First-principles data

[r2SCAN meta-GGA] amorphous Ga-Zn oxide (Ga:Zn = 2:1), Ga atom (with a share of the trapped electrons; neighbours O at 1.85, 1.90 and 1.94 Å; H at 1.94 Å; nearest metal Ga at 2.45 Å; 1.68 Å from the defect) at an O vacancy holding one H (charge -1; as H on metal; the missing O was bonded to 3 Ga; nearest metals Ga at 1.7 Å, Ga at 1.8 Å, Ga at 2.2 Å, Zn at 2.9 Å and Ga at 3.1 Å) (remark: such values missed their lab check; a learned potential made the glass; metals trap two of the electrons): C_Q(⁷¹Ga) = -23.1 MHz, asymmetry parameter η of the electric field gradient tensor = 0.47
[r2SCAN with semicore states] amorphous In-Ga-Zn oxide (In:Ga:Zn = 1:4:1), Ga atom (bonded to 5 O at 1.88 to 2.06 Å), defect-free, quenched sample 3 (remark: such values missed their lab check; a learned potential made the glass): C_Q(⁷¹Ga) = -20.1 MHz
[r2SCAN meta-GGA] amorphous Ga-Zn oxide (Ga:Zn = 5:1), Ga atom (neighbours O at 1.80, 1.86 and 1.91 Å; H at 1.66 Å; nearest metal Ga at 2.95 Å; 1.6 Å from the defect) at an O vacancy holding one H (charge +1; as H on metal; the missing O was bonded to 3 Ga; nearest metals Ga at 1.6 Å, Ga at 1.9 Å, Ga at 3.0 Å, Ga at 3.2 Å and Ga at 3.6 Å) (remark: such values missed their lab check; a learned potential made the glass; includes a lasting rearrangement of the glass): C_Q(⁷¹Ga) = -26.5 MHz, asymmetry parameter η of the electric field gradient tensor = 0.51
[r2SCAN meta-GGA] a-InGaZnO4 (cooling rate 270 K/ps), Ga atom (bonded to 4 O; 2.97 Å from the defect) at interstitial H (charge +1; as a hydroxyl; nearest metals Zn at 2.3 Å, Zn at 2.5 Å, Ga at 2.7 Å, Ga at 3.0 Å and In at 3.0 Å) (remark: such values missed their lab check; a learned potential made the glass): C_Q(⁷¹Ga) = 14.3 MHz, asymmetry parameter η of the electric field gradient tensor = 0.54
[HSE06 on r2SCAN geometries] amorphous In-Ga-Zn oxide (In:Ga:Zn = 2:3:1), Ga atom (bonded to 4 O; to 5 O without the defect; 3.78 Å from the defect) at interstitial H (charge -1; as a hydroxyl; nearest metals Ga at 2.3 Å, Zn at 2.5 Å, In at 2.6 Å, Ga at 3.1 Å and In at 3.1 Å) (remark: such values missed their lab check; a learned potential made the glass; metals trap two of the electrons, and in HSE06 such forms are almost never as stable as charge +1; includes a lasting rearrangement of the glass): C_Q(⁷¹Ga) = 20.2 MHz
[r2SCAN meta-GGA] amorphous mixed oxide of indium, gallium and zinc in the atomic proportions 1:3:2, Ga atom (bonded to 4 O; 2.61 Å from the defect) at interstitial H (charge -1; as H on metal; nearest metals Ga at 1.8 Å, In at 2.1 Å, Ga at 2.5 Å, Zn at 2.6 Å and Ga at 2.6 Å) (remark: such values missed their lab check; a learned potential made the glass; usually not the lowest form at this charge; the sign means little, as η is near 1): C_Q(⁷¹Ga) = 12.4 MHz, asymmetry parameter η of the electric field gradient tensor = 0.97
[r2SCAN meta-GGA] indium gallium oxide (amorphous, 1 In per 1 Ga), Ga atom (bonded to 4 O; 3.55 Å from the defect) at an O vacancy (charge 0; the missing O was bonded to 1 In and 2 Ga; nearest metals In at 1.5 Å, Ga at 1.8 Å, Ga at 2.5 Å, Ga at 3.0 Å and Ga at 3.6 Å) (remark: such values missed their lab check; a learned potential made the glass): C_Q(⁷¹Ga) = 14.7 MHz, asymmetry parameter η of the electric field gradient tensor = 0.67
[LAK on r2SCAN geometries] amorphous Ga-Zn oxide (Ga:Zn = 1:1), Ga atom (neighbours O at 1.82, 1.90, 1.98 and 2.25 Å; H at 1.67 Å; nearest metal Zn at 2.87 Å; 1.67 Å from the defect) at an O vacancy holding two H (charge 0; as two H on metals; the missing O was bonded to 2 Ga and 1 Zn; nearest metals Ga at 1.8 Å, Zn at 2.0 Å, Zn at 3.0 Å, Zn at 3.1 Å and Ga at 3.2 Å) (remark: such values missed their lab check; a learned potential made the glass; includes a lasting rearrangement of the glass): C_Q(⁷¹Ga) = -16.2 MHz, asymmetry parameter η of the electric field gradient tensor = 0.55
[r2SCAN meta-GGA] non-crystalline Ga2O3, Ga atom (bonded to 4 O; to 5 O without the defect; 2.28 Å from the defect) at an O vacancy (charge +2; the missing O was bonded to 3 Ga; nearest metals Ga at 1.4 Å, Ga at 2.0 Å, Ga at 2.3 Å, Ga at 2.7 Å and Ga at 3.3 Å) (remark: such values missed their lab check; a learned potential made the glass): C_Q(⁷¹Ga) = -24.0 MHz, asymmetry parameter η of the electric field gradient tensor = 0.61
[LAK on r2SCAN geometries] indium gallium oxide (amorphous, 1 In per 5 Ga), Ga atom (bonded to 4 O; 3.91 Å from the defect) at interstitial H (charge -1; as H on metal; nearest metals Ga at 1.5 Å, Ga at 2.3 Å, Ga at 2.9 Å, Ga at 3.3 Å and In at 3.4 Å) (remark: such values missed their lab check; a learned potential made the glass; usually not the lowest form at this charge; the sign means little, as η is near 1): C_Q(⁷¹Ga) = -17.3 MHz
[LAK on r2SCAN geometries] amorphous In-Ga-Zn oxide (In:Ga:Zn = 3:2:1), Ga atom (bonded to 5 O; 2.93 Å from the defect) at interstitial H (charge -1; as H on metal; nearest metals In at 1.8 Å, Ga at 2.4 Å, Ga at 2.9 Å, In at 2.9 Å and Zn at 3.0 Å) (remark: such values missed their lab check; a learned potential made the glass; usually not the lowest form at this charge): C_Q(⁷¹Ga) = 12.6 MHz
[LAK on r2SCAN geometries] indium gallium oxide (amorphous, 2 In per 1 Ga), Ga atom (bonded to 5 O; 3.60 Å from the defect) at an O vacancy holding one H (charge +1; as H on metal; the missing O was bonded to 3 In and 1 Ga; nearest metals In at 2.2 Å, In at 2.2 Å, In at 2.2 Å, Ga at 2.3 Å and Ga at 4.0 Å) (remark: such values missed their lab check; a learned potential made the glass): C_Q(⁷¹Ga) = 17.4 MHz